Simulation summary

Ti5NbO12 in C2/m
functional: r²SCAN+U
V_zz at the Nb nucleus: -4.60 ×10²¹ V/m²
EFG asymmetry (Nb): 0.72
Nb NQCC (absolute value): 35.6 MHz
highest Nb NQR frequency: 5.67 MHz

L12 UIr3
functional: DFT (r2SCAN)
V_zz at the U nucleus: 0.00 ×10²¹ V/m²

YCo2AsN in Cmcm, No. 63
functional: DFT (r2SCAN)
V_zz at the Y nucleus: 6.73 ×10²¹ V/m²
EFG asymmetry (Y): 0.23
V_zz at the Co nucleus: 1.19 ×10²¹ V/m²
EFG asymmetry (Co): 0.78
Co NQCC (absolute value): 12.1 MHz
highest Co NQR frequency: 2.43 MHz

Ba3Mg2Sn9 in Immm, No. 71
functional: DFT (r2SCAN)
V_zz at the Mg nucleus: -0.39 ×10²¹ V/m²
EFG asymmetry (Mg): 0.70
Mg NQCC (absolute value): 1.88 MHz
highest Mg NQR frequency: 0.521 MHz

YMnAlO5 in Pbam, No. 55
functional: r²SCAN+U
V_zz at the Y nucleus: 4.27 ×10²¹ V/m²
EFG asymmetry (Y): 0.88
V_zz at the Mn nucleus: -2.05 ×10²¹ V/m²
EFG asymmetry (Mn): 0.27
Mn NQCC (absolute value): 16.3 MHz
highest Mn NQR frequency: 4.83 MHz

Ti4AuInN2 in P-6m2, No. 187
functional: DFT (r2SCAN)
V_zz at the In nucleus: -23.1 ×10²¹ V/m²
EFG asymmetry (In): 0.00
In NQCC (absolute value): 430 MHz
highest In NQR frequency: 71.7 MHz
V_zz at the N nucleus: -0.27 ×10²¹ V/m²
EFG asymmetry (N): 0.00

Cs2GeBr2Cl4 in I4/mmm, No. 139
functional: r²SCAN+rVV10
V_zz at the Cl nucleus: 19.9 ×10²¹ V/m²
EFG asymmetry (Cl): 0.03
Cl NQCC (absolute value): 39.3 MHz
highest Cl NQR frequency: 19.6 MHz

KCO in I4/mmm, No. 139
functional: DFT (r2SCAN)
V_zz at the O nucleus: 16.4 ×10²¹ V/m²
EFG asymmetry (O): 0.00
O NQCC (absolute value): 10.1 MHz
highest O NQR frequency: 3.04 MHz

Ni6SnSe2 in I4mm, No. 107
functional: DFT (r2SCAN)
V_zz at the Sn nucleus: -1.72 ×10²¹ V/m²
EFG asymmetry (Sn): 0.02

Ba2SrYS4 in P2/m, No. 10
functional: r²SCAN+rVV10
V_zz at the Sr nucleus: 2.51 ×10²¹ V/m²
EFG asymmetry (Sr): 0.52
Sr NQCC (absolute value): 18.5 MHz
highest Sr NQR frequency: 3.02 MHz
V_zz at the Y nucleus: 1.86 ×10²¹ V/m²
EFG asymmetry (Y): 0.64

Sc6TeSe5 in C2/m, No. 12
functional: DFT (r2SCAN)
V_zz at the Te nucleus: 1.00 ×10²¹ V/m²
EFG asymmetry (Te): 0.47

SrZn2Br6 in C2/c, No. 15
functional: r²SCAN+rVV10
V_zz at the Sr nucleus: 1.10 ×10²¹ V/m²
EFG asymmetry (Sr): 0.53
Sr NQCC (absolute value): 8.14 MHz
highest Sr NQR frequency: 1.33 MHz
V_zz at the Zn nucleus: 1.93 ×10²¹ V/m²
EFG asymmetry (Zn): 0.49

Mg2Rh5GeB2 in P4/mbm, No. 127
functional: DFT (r2SCAN)
V_zz at the Mg nucleus: 0.73 ×10²¹ V/m²
EFG asymmetry (Mg): 0.43
Mg NQCC (absolute value): 3.53 MHz
highest Mg NQR frequency: 1.03 MHz
V_zz at the Ge nucleus: 10.0 ×10²¹ V/m²
EFG asymmetry (Ge): 0.00

V12Ge3P in Pmmm, No. 47
functional: DFT (r2SCAN)
V_zz at the P nucleus: -0.74 ×10²¹ V/m²
EFG asymmetry (P): 0.29

ScZn11Ga in C2/m, No. 12
functional: DFT (r2SCAN)
V_zz at the Sc nucleus: 0.70 ×10²¹ V/m²
EFG asymmetry (Sc): 0.31
Sc NQCC (absolute value): 3.71 MHz
highest Sc NQR frequency: 0.788 MHz
V_zz at the Ga nucleus: -1.65 ×10²¹ V/m²
EFG asymmetry (Ga): 0.16

CsNbWO6 in Imma, No. 74
functional: DFT (r2SCAN)
V_zz at the Cs nucleus: -0.26 ×10²¹ V/m²
EFG asymmetry (Cs): 0.54
Cs NQCC (absolute value): 0.021 MHz
highest Cs NQR frequency: 0.004 MHz
V_zz at the Nb nucleus: -6.14 ×10²¹ V/m²
EFG asymmetry (Nb): 0.49